{"formula": "indium monophosphide", "sg": "F-43m", "case": "In-site Be at a perfect (undissociated) screw dislocation, Burgers vector 1/2⟨110⟩, line along ⟨110⟩, core structure: glide set, reconstructed with a double period, one defect per 16.7 Å of line", "xc": "r²SCAN", "dNN(Be) at the dislocation core, q = +1 [Å]": 2.14, "Löwdin atomic charge of Be at the dislocation core (defect charge state +1) [e]": 1.35, "distance of the lowest-energy site from the dislocation core centre, charge state +1 [Å]": 1.8, "excess Voronoi volume of its most stable site in the clean dislocation core, for charge state +1 [%]": 10.8}
{"formula": "aluminium nitride", "sg": "P63mc", "case": "Be interstitial at an a-type TED, Burgers vector 1/3⟨11-20⟩, line along [0001], glide plane (1-100), core structure: 4 ring, one defect per 10.0 Å of line", "xc": "r²SCAN", "d_min(Be–X) in bulk, X = any neighboring atom, charge state +2 [Å]": 1.66, "Lowdin charge of Be, bulk defect in charge state +2 [e]": 1.62}
{"formula": "gallium(III) antimonide", "sg": "F-43m", "case": "interstitial beryllium at the 90° Shockley partial with an antimony core, Burgers vector 1/6⟨112⟩, line along ⟨110⟩, glide plane (111), core structure: glide set, with the double-period reconstruction, one defect per 17.3 Å of line", "xc": "r²SCAN", "d_min(Be–X) in bulk, X = any neighboring atom, charge state 0 [Å]": 2.46, "Lowdin charge of Be, bulk defect in charge state 0 [e]": 1.31, "ΔV_rel (bulk, q = 0) [Å^3]": 4.2}